Calculated properties

At the r2SCAN+U level, Sr2RhMoO6 [I4/m] shows a frequency of the lowest-lying optical mode of 71 cm⁻¹. At the r2SCAN+rVV10 level, SrPo₂O₈B₂ [R3̄m] shows a frequency of the lowest-lying optical mode of -188 cm⁻¹ and a highest optical phonon frequency for q → 0 including the nonanalytic term of 1411 cm⁻¹. At the r2SCAN+U level, Na₄CaFe₃P₄O₁₆ [P1̄] shows a frequency of the lowest-lying optical mode of 62 cm⁻¹. At the r2SCAN+rVV10 level, Bi₂Pb₃Te₆ [Cmcm] shows a frequency of the lowest-lying optical mode of -18 cm⁻¹ and a highest optical phonon frequency for q → 0 including the nonanalytic term of 143 cm⁻¹. At the r2SCAN+U level, wolframite-type VFeO₄ shows a frequency of the lowest-lying optical mode of 118 cm⁻¹. According to r2SCAN, Sn₃₃AuBa₃ [R3m] has a frequency of the lowest-lying optical mode of 32 cm⁻¹, a highest Γ-point phonon frequency without LO–TO splitting of 176 cm⁻¹ and a Ba vibrational wavenumber (in phase with its own images) of 50 cm⁻¹. According to r2SCAN+U, NiSrBa₃O₅ [P4/nmm] has a frequency of the lowest-lying optical mode of 34 cm⁻¹. At the r2SCAN+rVV10 level, Bi₃NaS₅ [P1̄] shows a frequency of the lowest-lying optical mode of 39 cm⁻¹ and a highest optical phonon frequency for q → 0 including the nonanalytic term of 274 cm⁻¹. According to r2SCAN+rVV10, CaGeTe₂ [R3̄m] has a frequency of the lowest-lying optical mode of 52 cm⁻¹ and a highest optical phonon frequency for q → 0 including the nonanalytic term of 226 cm⁻¹. At the r2SCAN level, W₂GdO₆N [Pa3̄] shows a frequency of the lowest-lying optical mode of 25 cm⁻¹. At the r2SCAN level, TaVO5 [Pnma] shows a frequency of the lowest-lying optical mode of -13 cm⁻¹. At the r2SCAN+U level, Be₄CuO₅ [C2] shows a frequency of the lowest-lying optical mode of 104 cm⁻¹. At the r2SCAN+rVV10 level, Pb₂Te₃ [C2/c] shows a frequency of the lowest-lying optical mode of 19 cm⁻¹ and a highest optical phonon frequency for q → 0 including the nonanalytic term of 164 cm⁻¹. According to r2SCAN+U, Na₃SrFe₂P₃O₁₂ [C2/c] has a frequency of the lowest-lying optical mode of 70 cm⁻¹. At the r2SCAN level, Sr3Ga4Al3Ge16 [P-43n] shows a frequency of the lowest-lying optical mode of 12 cm⁻¹, a highest Γ-point phonon frequency without LO–TO splitting of 321 cm⁻¹ and a Sr vibrational wavenumber (in phase with its own images) of 39 cm⁻¹. At the r2SCAN+rVV10 level, SrCu2Sn2Te4 [Cm] shows a frequency of the lowest-lying optical mode of 26 cm⁻¹ and a highest optical phonon frequency for q → 0 including the nonanalytic term of 181 cm⁻¹. According to r2SCAN+U, V₃CrCa₄O₁₂ [P1̄] has a frequency of the lowest-lying optical mode of 120 cm⁻¹.